With MS-PBEl, we obtain for Sn2MgI6 [C2/m] a mean electron mass of 0.46 m_e.